Calculated properties

[r2SCAN+rVV10] amorphous Si3N4 with 4.3 NH2 and 4.3 NH per nm², reaction N-H* + Ru(EtCp)2 → N-Ru(EtCp)* + EtCpH (Ru(EtCp)2 = bis(ethylcyclopentadienyl)ruthenium) at a full inhibitor layer of butanoic acid (bound by nPrCOOH + NH2* → C4H7O2* + NH3; 4.3 per nm²), less one molecule per cell,, 1.16 nm² cell (remark: not checked against measurements; its edge-sharing tetrahedra may be unusually reactive; one patch of a glass that a learned potential made; the separated products may be too high; the slab has a lower form): overall energy change of reaction from isolated reactants to isolated products = 2.37 eV
[rev-vdW-DF2] the reaction Ti(NH3)F3* → TiF3* + NH3* on N/Ti-terminated TiN(100): Ti-N separation at the saddle point for the dissociating bond = 3.90 Å, ν_imag of the transition state (magnitude, slab frozen) = 154 cm-1, net atomic Bader charges summed over the adsorbate in the transition state = -0.44 e, ZPVE correction to the forward barrier height = -0.05 eV
[harmonic transition-state theory on r2SCAN+rVV10//rev-vdW-DF2] the reaction C2H2* → 2 CH* on Si-terminated TaSi2(10-12) (remark: the same calculation in rev-vdW-DF2 missed its lab check on barriers): log10 of the forward rate constant in s⁻¹ at 200 °C = 5.1, log10 of the forward rate constant in s⁻¹ at 300 °C = 6.5, log10 of the forward rate constant in s⁻¹ at 400 °C = 7.5, log10(k_rev/s⁻¹) at 300 °C, per site at unit coverages = 1.5, log₁₀ of the surface reaction probability per collision from the gas phase at 300 °C = 0.0
[B3LYP-D4/C-PCM] cleavage of the Si–N bond of the silicon nitride cluster model Si(NH2)2F-NHSiH3 by H3PO4 in aqueous solution, no further explicit waters, etchant at 1 mol/L, associative path (remark: this method missed its lab check; probably overstates the barrier, as another protonated group would leave first; ωB97M-V's Si-N barriers are far below those from measured etch rates): Gibbs free energy increase at 25 °C between the two points that define the ωB97M-V barrier = 50.6 kJ/mol
[PBEsol] Ca-Hf co-doped wurtzite AlN with 8.33% Ca and 8.33% Hf on the cation sites, (0001) film at +1% biaxial strain, one quasi-random Al40Ca4Hf4N48 cell (remark: the same calculation in r2SCAN+rVV10 missed its lab check): kt2 (electromechanical coupling) = 14.5 %
[r2SCAN with HSE06 band edges] zinc-blende BP (F-43m), Si on P's site (remark: may be too deep; only probably shallow; this method missed its lab check): (0/-1) defect level above the top of the valence band = 0.21 eV, (0/-1) defect level below the bottom of the conduction band = 1.76 eV
[LAK + a wind-force scattering model] Ru2Si (Pnma), exchange of a host Ru atom with a neighboring Ru vacancy, 2.69 Å jump with fractional vector -0.5, 0, -0.08, from the 4c Ru site whose nearest neighbor is Si at 2.45 Å to an equivalent one (remark: the same calculation in r2SCAN missed its lab check; its sign is often wrong in transition metals): electron-wind coefficient K = Z*_wind ρ for current along the jump (negative for a push along the electron flow) = 402 μΩ cm
[r2SCAN] In-Ga-Zn oxide (amorphous, 1:1:2 metal atomic ratio), Zn atom (neighbours O at 1.86, 1.94 and 2.24 Å; H at 1.69 Å; nearest metal Ga at 2.77 Å; 1.69 Å from the defect) at an O vacancy holding one H (charge 0; as H on metal; the missing O was bonded to 1 In and 3 Zn; nearest metals Zn at 1.7 Å, In at 1.9 Å, Zn at 2.1 Å, Zn at 2.6 Å and Zn at 3.5 Å) (remark: a learned potential made the glass; it may ionize in a larger cell; this form is never the stable one in HSE06): s-projected atomic spin population (PAW sphere) = -0.004 electrons, p spin population ρp inside the atom's PAW sphere = 0.002 electrons, nd↑ − nd↓ in the atom's PAW sphere = 0.020 electrons
[rev-vdW-DF2] the reaction SiOC(CH3)(CHC(CH3)(O))* → acac* + Si* on Ni/Si-terminated NiSi(111), acac: acetylacetonate (remark: the surface itself rearranges; the barrier may be too low, as DFT didn't follow the whole path): O-Si separation at the saddle point for the dissociating bond = 2.25 Å, ν_imag of the transition state (magnitude, slab frozen) = 63 cm-1, net atomic Bader charges summed over the adsorbate in the transition state = -1.74 e, ZPVE correction to the forward barrier height = -0.04 eV
[optB88-vdW//rev-vdW-DF2] ligand dissociation step Nb(cyclo[CCHCHCHCH])(CO)4(ad) → cyclo[CCHCHCHCH](ad) + Nb(CO)4(ad) on the Si-terminated (10-12) facet of NbSi2 (remark: the same calculation in rev-vdW-DF2 missed its lab check; the surface itself rearranges): activation energy from the adsorbed reactant = 1.10 eV
[HSE06-D3(BJ)//r2SCAN+rVV10] amorphous Si2N2O with surface concentrations [NH2] = 1.7 nm⁻², [OH] = 3.4 nm⁻² and [NH] = 3.4 nm⁻², etch step (*NH)2(*O)SiF + HF(g) + NH3(g) → (*NH)(*O)SiF2 + *NH2 + NH3(g) (HF breaking the Si-N back bond, with NH3 as the proton's relay), at the Si that starts bonded to F at 1.59, O at 1.64, N at 1.69 and N at 1.71 Å, whose 1.71 Å bond breaks, 1.18 nm² cell (remark: its edge-sharing tetrahedra may be unusually reactive; one patch of a glass that a learned potential made; one site of one small amorphous model; the surface is metastable, as it has a lower form): calculated band gap Eg of the thin slab after reaction (surface states included, any gas-phase product removed) = 5.14 eV, slab HOMO energy vs. vacuum after reaction, with any gas-phase product removed = -6.17 eV, vacuum-referenced energy of the slab's lowest unoccupied state after reaction and desorption of any volatile product = -1.03 eV
[RPBE] B20 CoSi (P213), Ta on Co's site (remark: not checked against measurements): lowest principal value of the force dipole tensor (positive when it dilates the crystal) = 16.5 eV, intermediate eigenvalue of the elastic dipole tensor (positive for lattice expansion) = 16.5 eV, elastic dipole tensor, max. principal value (> 0 for expansion) = 21.3 eV
[r2SCAN] bixbyite In2O3 (Ia-3), Zn on In's site, in its lowest form at each charge (remark: not checked against measurements): min eig(Pij), elastic dipole tensor, q = -1, EF − E_VBM = 0 (positive for expansion) = -4.3 eV, intermediate principal double-force moment of the defect (elastic dipole, positive = expansive), charge -1, Fermi level at the top of the valence band = -4.3 eV, largest principal value of the elastic dipole tensor in charge state -1 with the Fermi level at the VBM (positive for lattice expansion) = -3.4 eV
[rev-vdW-DF2] Ru(0001) with adsorbed cyclo-CH2CH2CH2CH2CH2CH (remark: this method missed its lab check): reaction energy of formation from gaseous CH4 and gaseous H2 = 3.60 eV
[RPBE//rev-vdW-DF2] Rh(CH2CHCH2)(CO)* dissociation into Rh(CH2CHCH2)* and CO* on Rh(111) (remark: an earlier saddle may be higher): activation energy from the adsorbed reactant = 0.21 eV
[r2SCAN with semicore states] amorphous phase of InGaZnO4 (270 K/ps quench), O atom (bonded to 1 Ga and 3 Zn at 1.90 to 2.16 Å), defect-free, quenched sample 1 (remark: such values missed their lab check; a learned potential made the glass): ¹⁷O NMR quadrupolar coupling parameter C_Q = -4.43 MHz
[r2SCAN] HZO (Pc), hydrogen interstitial complexed with an yttrium dopant on a zirconium site, polar orthorhombic phase, Hf and Zr in alternate (001) planes, charge 0: q_Bader(O) for one atom 3.4 Å from the defect center = -1.34 e, q_Bader(O) for one atom 3.7 Å from the defect center = -1.33 e, q_Bader(O) for one atom 4.9 Å from the defect center = -1.33 e, q_Bader(O) for one atom 5.0 Å from the defect center = -1.33 e
[G0W0 from r2SCAN + r2SCAN relaxation energies] GeSi3 (P-4m2), tantalum dopant on a germanium site, an ordered alloy (remark: spin-orbit coupling matters here, and is left out; less sure for a partly filled d or f shell; not converged with the cell's size; not checked against measurements): (+1/0) defect level above the top of the valence band = 0.26 eV
[HSE06 on r2SCAN+rVV10 geometries] polar Pca2₁ phase of ZrO2 doped with N on 6.25% of anion sites and compensated by vacancies on 3.12% of O sites, stress-free, Zr32O58N4 cell (remark: not checked against measurements; the polar phase is strongly distorted; a more distorted form of the stress-free polar phase is lower): calculated energy band gap (counting any defect levels) = 4.5 eV
[transition-state theory on optB88-vdW//r2SCAN+rVV10] a-WO3 with 4.1 OH/nm² (W native oxide model), trichloro(cyclopentadienyl)hafnium adsorbed, 1.46 nm² cell (remark: not checked against measurements; one patch of a glass that a learned potential made): Ea(molecular desorption, 250 °C) in the Arrhenius rate law = 1.18 eV, log10[k_des,mol (s⁻¹)] at 150 °C = 4.1, log10[k_des,mol (s⁻¹)] at 250 °C = 6.8, log10[k_des,mol (s⁻¹)] at 350 °C = 8.6, log10[k_des,mol (s⁻¹)] at 450 °C = 9.9
[ωB97M-V//ωB97X-D3(BJ)] reaction CF3I(g) + e⁻ → CF2I⁺(g) + F⁻(g) + e⁻ (remark: not checked against measurements): Eth (thermochemical, 0 K) = 9.86 eV
[r2SCAN] lead telluride (Fm-3m), (100) cleavage, cut between atomic planes 3.27 Å apart, with Pb and Te outermost on both sides: surface broken bond density Db = 9.4 per nm², constrained (uniaxial-strain) modulus M normal to the plane = 114 GPa
[PBE0-D3(BJ)//ωB97X-D3(BJ)] gas-phase dissociation MoCpH(CO)3 → MoH(CO)3 + Cp (remark: not checked against measurements): bond dissociation energy at 0 K = 4.94 eV
[PW6B95-D3(BJ)//ωB97X-D3(BJ)] MoO2Br2 + BH3 → MoH(O)2Br + BH2Br (gas-phase ligand exchange) (remark: not checked against measurements): ΔH of reaction at 298 K = 45.9 kJ/mol
[transition-state theory on RPBE//r2SCAN+rVV10] otherwise clean InP(001)-2×4 with mixed dimers, reaction H* + H* → H2(g) (recombinative desorption) at the two atoms of one dimer (In-H and P-H), 2.77 nm² cell (remark: r2SCAN+rVV10 missed its lab check on barriers): lg(k/s⁻¹) at 400 °C = 3.8, lg(k/s⁻¹) at 550 °C = 5.5, lg(k/s⁻¹) at 700 °C = 6.7
[r2SCAN+rVV10] α-cristobalite SiO2(101) surface with 4.9 NH2/nm², band of the symmetric C-H stretch of CH3 bonded to N (2 modes per cell) at the reacting site after the step N-H* + Hf(NEtMe)4 → N-Hf(NEtMe)3* + HNEtMe, 1.6 nm² cell (remark: such values missed their lab check in r2SCAN+rVV10; one of several forms of this termination; the product may have lower forms): minimum harmonic wavenumber among the band's modes = 2923 cm-1, harmonic vibrational frequency of the band's highest mode = 2929 cm-1
[harmonic transition-state theory on rev-vdW-DF2] elementary step CN* → C* + N* on IrAl(110) (Al/Ir-terminated) (remark: this method missed its lab check on barriers): log10 of the forward rate constant in s⁻¹ at 200 °C = -13.2, log10 of the forward rate constant in s⁻¹ at 300 °C = -8.7, log10 of the forward rate constant in s⁻¹ at 400 °C = -5.6, log10(k_rev/s⁻¹) at 300 °C, per site at unit coverages = 1.7
[r2SCAN] polar orthorhombic (Pca21) HfO2 with Mg on 3.12% of the cation sites and compensating vacancies on 1.56% of the O sites, (111) film at +2% biaxial strain, one quasi-random Hf31MgO63 cell, single domain, axis 1 the long one and 3 along the polarization as counted from fluorite (remark: not checked against measurements): clamped-film piezoelectric coefficient d33,f along the film normal = -0.76 pm/V
[PBEsol] Tb-doped tetragonal (P42/nmc) HfO2 with Tb on 12.5% of cation sites and compensating vacancies on 3.12% of O sites, stress-free, one quasi-random Hf28Tb4O62 cell (remark: the same calculation in r2SCAN+rVV10 missed its lab check; the tetragonal cell is distorted, and is tetragonal only on average; the cell is held, and may deform if free): mean strain-clamped static permittivity, electronic plus ionic = 35.6, smallest principal static relative permittivity, strain-clamped = 31.6, intermediate principal value of the clamped static dielectric tensor = 34.2, highest principal static relative permittivity at constant strain = 41.0
[HSE06] germanium, molybdenum on a lattice site, net spin 2 μB at charge 0 and 1 μB at charge -1 (remark: the spin is unsure; such values missed their lab check): energy released on relaxing charge state 0 from the equilibrium geometry of charge state -1 to its own = 0.06 eV, SHR in charge state 0, from the geometry of charge state -1 = 3.3, effective phonon energy at charge 0, 0/-1 configuration coordinate = 20 meV, energy released on relaxing charge state -1 from the equilibrium geometry of charge state 0 to its own = 0.07 eV, SHR in charge state -1, from the geometry of charge state 0 = 3.2, effective phonon energy at charge -1, 0/-1 configuration coordinate = 20 meV
[r2SCAN on HSE06 geometries] cubic yttria, vacant yttrium site, charge +2, spin 3/2, on the Y site with 6 O at a mean 2.28 Å, about C2 symmetry, nucleus: Y with 6 O at 2.23 to 2.32 Å, 2.28 Å from the atom with the most spin, mean of 2 alike (remark: the state is in doubt; the ground state is unsure; the isotropic part lacks core polarization): ⁸⁹Y isotropic hyperfine coupling constant = 1.91 MHz, Y-89 axial HFCC b (A∥ = a_iso + 2b) = -0.33 MHz
[ωB97X-D3(BJ)] gaseous InMe(tBu), name: (tert-butyl)(methyl)indium: minimum In–C distance between central atom and ligand = 2.192 Å, max. central atom-ligand distance d(In-C) = 2.240 Å, C-In-C bond angle = 114 deg